DFT results

Q: What does r2SCAN+rVV10 give for Sc2ZrO [Cmmm, No. 65]?
A: The density is 4.69 g/cm³, the energy above competing phases is 39 meV/atom, the cohesive energy is 5.92 eV/atom and the states at Fermi level is 0.89 per eV per atom.

Task: estimate the r²SCAN result for SrIr2Ge2 [I4/mmm, No. 139].
Answer: density 10.77 g/cm³, energy above competing phases -96 meV/atom, cohesive energy 5.48 eV/atom and states at Fermi level 0.23 per eV per atom

Task: estimate the r²SCAN result for pyrochlore yttrium zirconate.
Answer: density 5.43 g/cm³, energy above competing phases 55 meV/atom and cohesive energy 7.37 eV/atom

Q: What does r2SCAN+rVV10 give for ordered Mg0.25Cd0.75Te [P-43m, No. 215]?
A: The density is 5.27 g/cm³, the energy above competing phases is 2 meV/atom and the cohesive energy is 2.61 eV/atom.

Q: What does r²SCAN give for Sc3AlC2 [P63/mmc, No. 194]?
A: The density is 3.14 g/cm³, the energy above competing phases is 178 meV/atom, the cohesive energy is 5.63 eV/atom and the states at Fermi level is 0.44 per eV per atom.

Q: What does r2SCANh give for Pb8Zr7VO24 [Pm-3m]?
A: The density is 8.12 g/cm³ and the energy above competing phases is 108 meV/atom.

Task: estimate the r²SCAN result for Zr6NiAl2 [P-62m, No. 189].
Answer: density 6.00 g/cm³, energy above competing phases 6 meV/atom, cohesive energy 5.48 eV/atom and states at Fermi level 1.10 per eV per atom

Task: estimate the r2SCAN+rVV10 result for chalcopyrite magnesium silicon phosphide.
Answer: density 2.29 g/cm³, energy above competing phases -78 meV/atom and cohesive energy 3.95 eV/atom
Experiment gives it a density of 2.29 g/cm³ (chalcopyrite, from lattice constants).

Q: What does r²SCAN give for RbBaMn4As4 [P4/mmm, No. 123]?
A: The density is 5.12 g/cm³, the energy above competing phases is 6 meV/atom, the cohesive energy is 3.51 eV/atom and the states at Fermi level is 0.50 per eV per atom.

Task: estimate the r2SCAN+rVV10 result for Ca3Ag3Zn8 [Immm, No. 71].
Answer: density 6.18 g/cm³, energy above competing phases 12 meV/atom, cohesive energy 2.36 eV/atom and states at Fermi level 0.41 per eV per atom

Task: estimate the r²SCAN result for Ti5Al2Sn [I4/mmm].
Answer: density 5.03 g/cm³, energy above competing phases 12 meV/atom, cohesive energy 4.61 eV/atom and states at Fermi level 0.71 per eV per atom

Task: estimate the r2SCAN+rVV10 result for BeGeN2 [Pna21, No. 33].
Answer: density 4.95 g/cm³, energy above competing phases -177 meV/atom and cohesive energy 5.19 eV/atom

Task: estimate the r²SCAN result for BiMg2O2(PO4) [Cmcm, No. 63].
Answer: density 5.19 g/cm³, energy above competing phases -5 meV/atom and cohesive energy 5.11 eV/atom

Task: estimate the r²SCAN result for Hf20Ag3PbSn12 [P-31m].
Answer: density 12.05 g/cm³, energy above competing phases 22 meV/atom, cohesive energy 5.33 eV/atom and states at Fermi level 0.66 per eV per atom

Task: estimate the r2SCAN+rVV10 result for NaBiO2 [C2/c, No. 15].
Answer: density 7.25 g/cm³, energy above competing phases -34 meV/atom and cohesive energy 3.87 eV/atom

Task: estimate the r2SCAN+rVV10 result for Ba2ZnN2 [I4/mmm, No. 139].
Answer: density 5.52 g/cm³, energy above competing phases -55 meV/atom and cohesive energy 3.81 eV/atom

Q: What does r2SCAN+rVV10 give for La5Sb4S [I4/m, No. 87]?
A: The density is 6.12 g/cm³, the energy above competing phases is 22 meV/atom, the cohesive energy is 5.23 eV/atom and the states at Fermi level is 0.26 per eV per atom.

Q: What does r2SCAN+rVV10 give for Zr3Pt3Sb4 [I-43d, No. 220]?
A: The density is 10.72 g/cm³, the energy above competing phases is 37 meV/atom and the cohesive energy is 5.66 eV/atom.

Q: What does r²SCAN give for ZrCuSi2 [P4/nmm, No. 129]?
A: The density is 5.66 g/cm³, the energy above competing phases is 23 meV/atom, the cohesive energy is 5.27 eV/atom and the states at Fermi level is 0.36 per eV per atom.

Task: estimate the r²SCAN result for NbNi9Sn2 [P4/mmm, No. 123].
Answer: density 9.60 g/cm³, energy above competing phases 1 meV/atom, cohesive energy 4.75 eV/atom and states at Fermi level 0.35 per eV per atom

Task: estimate the r²SCAN result for iron germanide [Pnma, No. 62].
Answer: density 7.72 g/cm³, energy above competing phases 113 meV/atom, cohesive energy 4.21 eV/atom and states at Fermi level 0.33 per eV per atom

Task: estimate the r²SCAN result for Na3Pd20P6 [Fm-3m, No. 225].
Answer: density 8.98 g/cm³, energy above competing phases -17 meV/atom, cohesive energy 4.17 eV/atom and states at Fermi level 0.38 per eV per atom

Q: What does r²SCAN give for tetragonal γ-lithium metaaluminate?
A: The density is 2.63 g/cm³, the energy above competing phases is 11 meV/atom and the cohesive energy is 5.67 eV/atom.
Measurements on LiAlO2 (P41212) find a density of 2.55 g/cm³ (γ).

Q: What does r²SCAN give for Lu2Co2P2N [C2/m, No. 12]?
A: The density is 9.46 g/cm³, the energy above competing phases is 270 meV/atom, the cohesive energy is 5.28 eV/atom and the states at Fermi level is 0.45 per eV per atom.

Task: estimate the r²SCAN result for HfZr3O8 [P1].
Answer: density 6.84 g/cm³, energy above competing phases 0 meV/atom and cohesive energy 7.60 eV/atom

Q: What does r²SCAN give for ScZrN [P-6m2, No. 187]?
A: The density is 5.22 g/cm³, the energy above competing phases is 86 meV/atom, the cohesive energy is 6.21 eV/atom and the states at Fermi level is 0.31 per eV per atom.

Q: What does r²SCAN give for Y4Al4O11 [P1]?
A: The density is 5.23 g/cm³, the energy above competing phases is 82 meV/atom and the cohesive energy is 6.72 eV/atom.

Q: What does r²SCAN give for ZnZrN2 [I-42d, No. 122]?
A: The density is 5.61 g/cm³ and the cohesive energy is 5.21 eV/atom.

Task: estimate the r²SCAN result for CsYCdTe3 [Cmcm, No. 63].
Answer: density 5.17 g/cm³, energy above competing phases -17 meV/atom and cohesive energy 3.43 eV/atom

Task: estimate the r2SCAN+rVV10 result for Ba2HfS4 [I4/mmm, No. 139].
Answer: density 5.06 g/cm³, energy above competing phases 1 meV/atom and cohesive energy 5.61 eV/atom

Task: estimate the B3LYP result for Ca7Zn24PdO32 [P1, No. 1].
Answer: density 4.76 g/cm³ and energy above competing phases 99 meV/atom

Q: What does r2SCAN+U give for Na2CrO4 [Cmcm]?
A: The density is 2.84 g/cm³ and the energy above competing phases is -117 meV/atom.
In experiments on it, the density is 2.723 g/cm³ (orthorhombic, 298 K).